{"compound": "pristine GaAs (110) facet", "system": "N atom (bonded to 2 C and Sn, and to Ga of the surface) of intact adsorbed Sn(NMe2)4, adsorption density 0.74 nm⁻²", "method": "r2SCAN+rVV10", "remark": "partly dissociated, with a bond stretched by over 18%", "N–C bond length [angstrom]": 1.47, "N–Sn bond length [angstrom]": 2.19, "N–Ga(surf) bond length [angstrom]": 2.07, "perpendicular height above the outermost heavy atom of the adsorbate-free substrate [angstrom]": 1.6}
{"compound": "α-Al₂O₃", "space_group": "R3̄c, no. 167", "system": "Hf-vacancy pair (Hf_Al–V_Al), charge +1, spin 3/2, about C1 symmetry, nucleus: O with 3 Al at 1.87 to 1.95 Å, with the most spin", "method": "HSE", "remark": "the ground state is unsure", "isotropic hyperfine parameter a for ¹⁷O [MHz]": -16.8, "¹⁷O dipolar hyperfine coupling T (A∥ = a_iso + 2T) [MHz]": -41.2, "¹⁷O NQCC [MHz]": -13.3, "asymmetry parameter of the electric-field-gradient (EFG) tensor": 0.19, "N↑ − N↓ in the atom's Voronoi cell [electrons]": 0.804, "l = 0 projected spin population in the atom's PAW sphere [electrons]": 0.012}
{"compound": "ordered Hf₀.₅Zr₀.₅O₂", "space_group": "P2₁, no. 4", "system": "Mn on the Hf site, ordered phase of the alloy", "method": "HSE", "distance between Mn and its nearest neighbor O in the -1 charge state [angstrom]": 1.91, "displacement of Mn from the lattice site in charge state -1 [angstrom]": 0.24, "distance between Mn and its nearest neighbor O in the -2 charge state [angstrom]": 2.07, "displacement of Mn from the lattice site in charge state -2 [angstrom]": 0.12}
{"compound": "Ag on Pd's site in free-standing monolayer PdS2 (pentagonal)", "method": "rev-vdW-DF2", "remark": "such values missed their lab check", "transition level ε(+/0) measured from the VBM [eV]": -0.04, "transition level ε(+/0) measured down from the CBM [eV]": 1.34, "(+1/0) transition level referenced to vacuum [eV]": -5.82, "transition level ε(0/-) measured from the VBM [eV]": 1.30, "transition level ε(0/-) measured down from the CBM [eV]": 0.00, "(0/-1) transition level referenced to vacuum [eV]": -4.48}
{"compound": "bare Si0.5Ge0.5(100), with buckled dimers (p(2×2))", "system": "one impact of a neutral 25 eV Ar atom, incident along the normal, on a line that passes 0.80 Å from Ge at the top and 1.81 Å from Ge 1.5 Å below the top, slab at 0 K", "method": "r2SCAN molecular dynamics", "remark": "not checked against measurements; one trajectory, not a mean", "new-bond count of the slab between retained atoms, after relaxing": 5}
{"compound": "a-InGaZnO₄ with 6.9 surface OH sites per nm²", "system": "band of the bend of CH bonded to two C and O (mixed with the umbrella of CH3 bonded to C; 2 modes per cell) at the reacting site before the step O-AlMe(OiPr)* + H2O → O-Al(OH)(OiPr)* + CH4 (earlier: AlMe2(OiPr) monomer binds at O-H and loses Me as CH4), 1.2 nm² surface cell", "method": "GGA-PBEsol", "remark": "such values missed their lab check in r2SCAN+rVV10; one small patch, and a learned potential made the glass", "intensity-weighted harmonic frequency ΣI_iω_i/ΣI_i [1/cm]": 1310}
{"compound": "anatase (TiO₂)", "system": "Y on the Ti site, charge 0, spin 1/2, about C2v symmetry, nucleus: O with 3 Ti at 1.91 to 2.00 Å, 2.67 Å from the atom with the most spin, mean of 4 alike", "method": "HSE", "remark": "a lower, rearranged state exists", "¹⁷O A-tensor eigenvalue of smallest magnitude [MHz]": -3.19, "oxygen-17 hyperfine interaction tensor eigenvalue with the middle absolute value [MHz]": -3.29, "¹⁷O HFC principal value Aii (greatest in magnitude) [MHz]": -22.3, "core-polarization contribution to the ¹⁷O isotropic hyperfine coupling constant [MHz]": 5.20}
{"compound": "rutile GeO2", "space_group": "P42/mnm", "system": "Ga on Ge's site next to Si on Ge's site, charge -1, atom: O with 1 Si at 1.75 Å, 1 Ge at 1.87 Å and 1 Ga at 1.95 Å, 1.8 Å from the defect", "method": "r2SCAN ΔSCF", "remark": "such values missed their lab check", "O 1s XPS chemical shift relative to the defect-free host [eV]": -0.70, "initial-state contribution to the O 1s core-level shift relative to the perfect crystal [eV]": -0.95, "ΔEB(O 1s) due to final-state effects (vs. the pristine host) [eV]": 0.25}
{"compound": "wurtzite GaN", "space_group": "P6₃mc, no. 186", "system": "B-F pair (B_Ga–Fᵢ), charge -1, C3v symmetry, local vibrational mode: the highest of 7, shared by the defect's B and F", "method": "HSE06 at r2SCAN's lattice", "harmonic vibrational frequency [1/cm]": 1187}
{"compound": "hafnon (HfSiO₄)", "system": "F-Ti pair (F_O–Ti_Hf), charge -1, spin 1, about Cs symmetry, nucleus: Si with 4 O at 1.60 to 1.63 Å, 3.51 Å from the atom with the most spin", "method": "DD-PBE0 on HSE06 geometries", "remark": "the isotropic part lacks core polarization", "Si-29 contact hyperfine constant [MHz]": -3.30, "anisotropic part b of the silicon-29 hyperfine interaction (where A∥ = a + 2b) [MHz]": -0.37}
{"compound": "gaseous TaO(NH2)", "system": "name: amidooxotantalum", "method": "binary-encounter-Bethe (BEB) theory on G0W0 levels//ωB97X-D3(BJ)", "remark": "not checked against measurements; spin-contaminated", "peak electron-impact total ionization cross section (TICS) [Å²]": 10.1, "electron energy at which the ionization cross section peaks [eV]": 70}
{"compound": "monoclinic ZrO2", "space_group": "P21/c", "system": "Ta on Zr's site next to interstitial H, charge -1, spin 1/2, about C1 symmetry, nucleus: O with 2 Zr at 2.03 to 2.16 Å and 1 Ta at 2.07 Å, 2.07 Å from the atom with the most spin", "method": "HSE", "¹⁷O A-tensor eigenvalue of smallest magnitude [MHz]": 0.93, "oxygen-17 hyperfine interaction tensor eigenvalue with the middle absolute value [MHz]": 7.90, "¹⁷O HFC principal value Aii (greatest in magnitude) [MHz]": 8.85, "core-polarization contribution to the ¹⁷O isotropic hyperfine coupling constant [MHz]": -0.10}
{"compound": "a-GaZnO (Ga:Zn = 1:5)", "system": "O atom (bonded to 1 Ga and 2 Zn; 2.85 Å from the defect) at interstitial H (charge -1; as H on metal; nearest metals Zn at 1.6 Å, Zn at 1.7 Å, Zn at 2.8 Å, Zn at 3.1 Å and Zn at 3.2 Å)", "method": "r²SCAN", "remark": "such values missed their lab check; a learned potential made the glass; usually not the lowest form at this charge; includes a lasting rearrangement of the glass", "¹⁷O quadrupole coupling constant (C_Q) [MHz]": 3.52, "EFG tensor asymmetry": 0.84}
{"compound": "the reaction Ir(EtCp)(CO)2* → Ir(EtCp)(CO)* + CO* on Ir(111) precovered with 5.6 CO per nm²", "system": "1.61 nm² cell", "method": "harmonic transition-state theory on r2SCAN+rVV10//rev-vdW-DF2", "remark": "the same calculation in rev-vdW-DF2 missed its lab check on clean surfaces' barriers; any barrier to entering the layer is left out; may be too fast, as any rise to the separated fragments isn't counted", "log₁₀ of the reaction probability per gas-surface collision at 300 °C, without blocking by the layer": 0.0}
{"compound": "monatomic oxygen adsorbed on the Si-terminated (112) facet of tetragonal-phase WSi₂ after adsorption of 9.6 fluorine atoms per square nanometer", "system": "supercell area of 1.24 nm²", "method": "RPBE//rev-vdW-DF2", "remark": "the same calculation in rev-vdW-DF2 missed its lab check on clean surfaces; the surface itself rearranges; may include a further rebuilding of the surface", "formation energy w.r.t. H₂O(g) + H₂(g) [eV]": -0.85, "weakening of adsorption relative to the clean surface (positive if weaker) [eV]": -0.30}
{"compound": "amorphous mixed oxide of indium, gallium and zinc in the atomic proportions 3:2:1", "system": "In atom (bonded to 5 O; 2.55 Å from the defect) at an O vacancy (charge +2; the missing O was bonded to 2 In, 1 Ga and 1 Zn; nearest metals In at 2.4 Å, In at 2.5 Å, Ga at 2.6 Å, Zn at 2.9 Å and Zn at 3.0 Å)", "method": "r²SCAN", "remark": "such values missed their lab check, which had only other elements; a learned potential made the glass", "¹¹⁵In quadrupolar coupling constant C_Q [MHz]": -275, "EFG tensor asymmetry": 0.83}
{"compound": "single Co adatom on the Mo(110) surface alloy with 25 at.% Cr in the outermost layer", "method": "GGA-PBEsol", "remark": "not checked against measurements; the program warned about an electronic state; functionals disagree on its spin; the added element's arrangement is assumed", "ΔE_hop, easy direction [eV]": 0.805, "activation barrier for atomic exchange between the adatom and the surface layer [eV]": 1.103}
{"compound": "6-atom Cu nucleus on H-terminated Si(110) (1 H per top Si)", "system": "minimum-energy configuration found, non-reacted with the surface", "method": "GGA-PBEsol", "remark": "the same calculation in r2SCAN+rVV10 missed its lab check; includes a change of depth between the clusters; a larger cell may hold a lower, longer shape; rests on an intact structure that is metastable against reacting with the surface", "energy to split into supported clusters of 4 and 2 atoms [eV]": 1.67}
{"compound": "oxidation of the Si-H bond of SiH-H on an edge of an H-saturated ten-atom Si cage, a cluster model of the (100) silicon face, by H₂O₂ in aqueous HCl", "system": "1 mol dm⁻³ preassociated etchant, 3 further water molecules treated explicitly, oxidation in one elementary step", "method": "LC-ωPBE-D3(BJ)/SMD//B3LYP-D4", "remark": "this method missed its lab check; the change with temperature is unreliable", "common logarithm of the transition-state theory (TST) rate per bond per second with 1 molar pre-associated etchant at 80 °C": -12.4}
{"compound": "a regular C-C bond with added Cl near the interface of SiO2 on the polar faces of 4H-SiC (model 4)", "system": "1.1 Å into the 4H-SiC from interface 1, the Si face, (0001), of 4H-SiC against SiO2", "method": "HSE", "remark": "one site in one model; the passivant doesn't stay bonded at the defect; the defect moves or rebonds away from this site; its depth differs with its charge; this method missed its lab check", "thermodynamic transition level ε(+1/-1) relative to the 4H-SiC valence band maximum [eV]": 1.32}
{"compound": "antipolar orthorhombic (Pbca) HfO2 with S on 3.12% of the anion sites", "system": "unstrained Hf₃₂O₆₂S₂ supercell", "method": "r2SCAN+rVV10", "remark": "not checked against measurements", "shortest cell edge in the pseudocubic setting [angstrom]": 5.019, "second-longest pseudocubic lattice parameter [angstrom]": 5.073, "longest cell edge in the pseudocubic setting [angstrom]": 5.260}
{"compound": "Se vacancy with added 2 F near the interface of amorphous Al2O3 on monolayer WSe2", "system": "distance to interface 1 = 1.6 Å, in 1L-WSe₂", "method": "HSE06+D3(BJ)", "remark": "one site in one model; the passivant doesn't stay bonded at the defect; not checked against measurements", "binding energy (positive if bound) relative to 2 free F atoms (Fermi level at the CBM of monolayer WSe2) [eV]": 9.85}
{"compound": "CH₂CH₂CH₂CH₂CH₂CH₂ ring adsorbed on Al/Ru-terminated RuAl(110)", "method": "r2SCAN+rVV10//rev-vdW-DF2", "remark": "the same calculation in rev-vdW-DF2 missed its lab check; the slab's lower magnetic state isn't used", "chemisorption or physisorption energy (negative if bound) [eV]": -0.84, "formation energy w.r.t. CH₄(g) + H₂(g) [eV]": 3.50}
{"compound": "ordered Ga₀.₂₅Al₀.₇₅P", "space_group": "P4̄3m, no. 215", "system": "Cr at an interstitial site, ordered phase of the alloy", "method": "r²SCAN", "remark": "a lower state may be missing", "number of unpaired electrons in the +2 charge state": 4, "number of unpaired electrons in the +1 charge state": 5, "number of unpaired electrons in the 0 charge state": 4, "local magnetic moment on the Cr atom in charge state +2, within its PAW sphere [μB]": 3.09, "local magnetic moment on the Cr atom in charge state +1, within its PAW sphere [μB]": 3.41, "local magnetic moment on the Cr atom in charge state 0, within its PAW sphere [μB]": 3.22}
{"compound": "a-GaZnO (Ga:Zn = 2:1)", "system": "O atom (bonded to 3 Ga; 3.06 Å from the defect) at interstitial H (charge -1; as a hydroxyl; nearest metals Ga at 2.5 Å, Zn at 2.5 Å, Zn at 2.5 Å, Zn at 2.6 Å and Ga at 2.7 Å)", "method": "HSE06 on r2SCAN geometries", "remark": "such values missed their lab check; a learned potential made the glass; metals trap two of the electrons; includes a lasting rearrangement of the glass", "¹⁷O quadrupole coupling constant (C_Q) [MHz]": 5.65}
{"compound": "wurtzite AlN", "space_group": "P6₃mc, no. 186", "system": "S-Sc pair (S_N–Sc_Al), charge 0, spin 1/2, about Cs symmetry, nucleus: S with 3 Al at 2.19 Å and 1 Sc at 2.39 Å, part of the defect, 2.39 Å from the atom with the most spin", "method": "r2SCAN on HSE06 geometries", "remark": "the isotropic part lacks core polarization", "³³S Fermi contact hyperfine coupling [MHz]": -10.9, "anisotropic ³³S hyperfine parameter b (A∥ = a + 2b) [MHz]": -0.54}
{"compound": "bare (010)-oriented β-Ga₂O₃ surface", "system": "surface Ga atom (bonded to 3 O, and to C of the adsorbate; 0.1 Å above the adsorbate-free surface's top heavy atom) beside reacted ZnEt2 (split into C2H5Zn (on Ga and O) and C2H5 (on Ga)), adsorption density 0.73 nm⁻²", "method": "r2SCAN ΔSCF on r2SCAN+rVV10 geometries", "remark": "its lab check passed, but had no case like this; the surface is metastable, as it has a lower form; its calibration, in a metal, may not carry over; other products may be lower", "Ga 2p3/2 core-level binding energy (CLBE, from the surface's pre-adsorption vacuum level, aligned to one measured peak) [eV]": 1122.66}
{"compound": "slab of Ge(111) whose top-layer atoms are each capped with one H", "system": "etch step (*Ge)2Ge(OH)2 + H2O(g) + H2O(g) → (*Ge)Ge(OH)3 + *GeH + H2O(g) (H2O breaking the Ge-Ge back bond, with a second H2O as the proton's relay; once the site has reacted with 1 H2O), cell area 1.25 nm²", "method": "RPBE//r2SCAN+rVV10", "remark": "r2SCAN+rVV10 missed its lab check on barriers", "activation barrier relative to the adsorbed reactants [eV]": 2.13, "energy of the transition state with respect to the infinitely separated reactants [eV]": 1.76, "activation energy of the reverse reaction starting from the adsorbed products [eV]": 1.04}
{"compound": "CoSi₂", "space_group": "Fm3̄m, no. 225", "system": "randomly distributed Co_Si substitutional defects, defect site fraction 2.9/100 overall, 4% on Si sites, FM initial guess, static ions, mean over x, y and z", "method": "r2SCAN + Kubo-Greenwood on PBEsol geometries", "remark": "this functional tends to overestimate metals' moments", "ρ0↑ (↑ = spin parallel to the starting moments) [uOhm cm]": 100, "single-spin-channel residual resistivity ρ0 (spin antiparallel to the initial magnetisation) [uOhm cm]": 140}
{"compound": "H-capped 4H-SiC(0001) with 9.2 H per nm² swapped for I (one H on every top Si before exchange)", "system": "reaction H(surface) + 1/2 I2(g) → I(surface) + 1/2 H2(g), 0.98 nm² supercell", "method": "HSE06//r2SCAN+rVV10", "remark": "r2SCAN+rVV10 missed its lab check on metals; a rebuilt layer, which a real surface needn't reach; on the hexagonally stacked one of this polytype's two terraces", "coverage-averaged reaction energy, 0 → this coverage [eV]": 0.43}
{"compound": "hydrogen interstitial (H_i) in amorphous In-W oxide with In:W = 14:1", "method": "HSE06 (relaxed in HSE06)", "remark": "a learned potential made the glass; the activation energy is too high, to judge by measurements on In-Ga-Zn oxides", "std. dev. over samples of the long-range hopping barrier from the deepest site, charge +1 [eV]": 0.17}
{"compound": "adsorbate-free MgO(100)", "system": "ordered monolayer of the amine C18H39N (R-NH2 → RNH2*, R = octadecyl)", "method": "BEEF-vdW on rev-vdW-DF2 geometries", "remark": "this kind of calculation missed its lab check", "coverage Γ of lowest E per molecule (tested at 3.25, 3.79 and 4.55) [molecules/nm²]": 3.25}